Calculated properties

When cubic Rb₂CeNpO₆ (#225) is calculated with r²SCAN+U, the largest spin moment within a sphere is 1.07 μB.